Computed values

DFT (r2SCAN) predicts that Cu4 Ge2 S5 Se1 [No. 1] has a mixing enthalpy with respect to Cc Cu2GeSe3 and Cc Cu2GeS3 of 8.117 meV/atom.